DFT results

amorphous Ga-Zn mixed oxide with a molar Ga-to-Zn ratio of 1:1, O atom (bonded to 1 Ga and 3 Zn at 1.94 to 2.15 Å), defect-free, quenched sample 8
functional: HSE06 on r2SCAN geometries
remark: such values missed their lab check; a learned potential made the glass
nuclear quadrupole coupling constant C_Q of ¹⁷O: 2.47 MHz

amorphous In-Zn mixed oxide with a molar In-to-Zn ratio of 1:2, O atom (bonded to 2 In and 2 Zn; 3.72 Å from the defect) at interstitial H (charge +1; as a hydroxyl; nearest metals Zn at 2.3 Å, Zn at 2.5 Å, In at 2.7 Å, In at 2.7 Å and In at 2.7 Å)
functional: HSE06 on r2SCAN geometries
remark: such values missed their lab check; a learned potential made the glass
nuclear quadrupole coupling constant C_Q of ¹⁷O: 5.20 MHz

amorphous Ga-Zn mixed oxide with a molar Ga-to-Zn ratio of 2:1, O atom (bonded to 2 Ga and 1 Zn; 3.90 Å from the defect) at interstitial H (charge -1; as a hydroxyl; nearest metals Ga at 2.4 Å, Ga at 2.4 Å, Ga at 2.6 Å, Ga at 2.9 Å and Ga at 3.0 Å)
functional: HSE06 on r2SCAN geometries
remark: such values missed their lab check; a learned potential made the glass; metals trap two of the electrons; includes a lasting rearrangement of the glass
nuclear quadrupole coupling constant C_Q of ¹⁷O: 5.86 MHz

amorphous mixed oxide of indium, gallium and zinc in the atomic proportions 3:1:1, O atom (bonded to 3 In; 2.64 Å from the defect) at interstitial H (charge -1; as H on metal; nearest metals Zn at 1.7 Å, In at 1.8 Å, Zn at 2.8 Å, Ga at 3.1 Å and In at 3.2 Å)
functional: LAK on r2SCAN geometries
remark: such values missed their lab check; a learned potential made the glass; usually not the lowest form at this charge
nuclear quadrupole coupling constant C_Q of ¹⁷O: 5.26 MHz

amorphous mixed oxide of indium, gallium and zinc in the atomic proportions 2:1:1, O atom (bonded to 1 In, 1 Ga and 1 Zn; 3.76 Å from the defect) at an O vacancy (charge +2; the missing O was bonded to 2 In, 1 Ga and 1 Zn; nearest metals In at 2.1 Å, Ga at 2.4 Å, In at 2.7 Å, Zn at 2.7 Å and In at 3.5 Å)
functional: HSE06 on r2SCAN geometries
remark: such values missed their lab check; a learned potential made the glass
nuclear quadrupole coupling constant C_Q of ¹⁷O: 5.10 MHz

amorphous In-Zn mixed oxide with a molar In-to-Zn ratio of 5:1, O atom (bonded to 3 In; 3.88 Å from the defect) at two interstitial H from a split H2 (charge 0; as one H on metal and a hydroxyl; the metals nearest to either H are In at 1.8 Å, Zn at 2.3 Å, Zn at 2.4 Å, In at 2.8 Å and In at 2.8 Å)
functional: r2SCAN
remark: such values missed their lab check; a learned potential made the glass
nuclear quadrupole coupling constant C_Q of ¹⁷O: 5.57 MHz
quadrupolar asymmetry: 0.63

amorphous In-Zn mixed oxide with a molar In-to-Zn ratio of 1:5, O atom (bonded to 2 In and 2 Zn; 2.65 Å from the defect) at an O vacancy (charge +2; the missing O was bonded to 1 In and 3 Zn; nearest metals Zn at 1.7 Å, Zn at 1.9 Å, Zn at 2.5 Å, In at 2.7 Å and Zn at 3.3 Å)
functional: r2SCAN
remark: such values missed their lab check; a learned potential made the glass; includes a lasting rearrangement of the glass
nuclear quadrupole coupling constant C_Q of ¹⁷O: 1.77 MHz
quadrupolar asymmetry: 0.39

amorphous Ga-Zn mixed oxide with a molar Ga-to-Zn ratio of 5:1, O atom (bonded to 3 Ga; 3.30 Å from the defect) at an O vacancy (charge 0; the missing O was bonded to 3 Ga and 1 Zn; nearest metals Ga at 1.4 Å, Ga at 1.8 Å, Zn at 2.6 Å, Ga at 2.8 Å and Ga at 3.5 Å)
functional: r2SCAN
remark: such values missed their lab check; a learned potential made the glass; includes a lasting rearrangement of the glass
nuclear quadrupole coupling constant C_Q of ¹⁷O: 6.97 MHz
quadrupolar asymmetry: 0.44

amorphous In-Zn mixed oxide with a molar In-to-Zn ratio of 2:1, O atom (bonded to 1 In and 3 Zn; 2.59 Å from the defect) at interstitial H (charge -1; as H on metal; nearest metals In at 1.8 Å, Zn at 2.2 Å, Zn at 2.5 Å, In at 2.7 Å and In at 3.0 Å)
functional: HSE06 on r2SCAN geometries
remark: such values missed their lab check; a learned potential made the glass; usually not the lowest form at this charge; includes a lasting rearrangement of the glass
nuclear quadrupole coupling constant C_Q of ¹⁷O: 1.77 MHz

amorphous Ga-Zn mixed oxide with a molar Ga-to-Zn ratio of 1:5, O atom (bonded to 4 Zn; 3.75 Å from the defect) at interstitial H (charge -1; as H on metal; nearest metals Zn at 1.8 Å, Zn at 1.8 Å, Zn at 2.6 Å, Zn at 2.8 Å and Zn at 2.8 Å)
functional: LAK on r2SCAN geometries
remark: such values missed their lab check; a learned potential made the glass; usually not the lowest form at this charge; the sign means little, as η is near 1
nuclear quadrupole coupling constant C_Q of ¹⁷O: -1.19 MHz

amorphous Ga2O3, O atom (bonded to 3 Ga at 1.84 to 1.89 Å) (the 2nd highest in coupling of 4 such), defect-free, quenched sample 5
functional: HSE06 on r2SCAN geometries
remark: such values missed their lab check; a learned potential made the glass
nuclear quadrupole coupling constant C_Q of ¹⁷O: 6.17 MHz

amorphous In-Ga mixed oxide with a molar In-to-Ga ratio of 1:5, O atom (bonded to 3 Ga; 3.05 Å from the defect) at an O vacancy holding one H (charge -1; as H on metal; the missing O was bonded to 3 Ga; nearest metals Ga at 1.7 Å, Ga at 1.8 Å, Ga at 2.2 Å, In at 3.2 Å and Ga at 3.4 Å)
functional: LAK on r2SCAN geometries
remark: such values missed their lab check; a learned potential made the glass; metals trap two of the electrons, and in HSE06 such forms are almost never as stable as charge +1
nuclear quadrupole coupling constant C_Q of ¹⁷O: 5.56 MHz